Simulation summary

At the r²SCAN level, diffusion of interstitial Cl in TiAlN$_{2}$ in No. 141 (at rest Cl takes a site of N and pushes that atom out, at the highest saddle for diffusion in three dimensions, Cl next to 2 Al and 2 Ti and 4 N, host N displaced off the lattice sites) shows a shortest Cl-Al distance of 2.02 Å, a shortest Cl-Ti distance of 2.16 Å, a shortest Cl-N distance of 2.19 Å, a distance of Cl from the nearest ideal Al site (an occupied one) of 1.35 Å, a distance of Cl from the nearest vacated N site of 1.4 Å and a length of Cl's hop of 1.65 Å.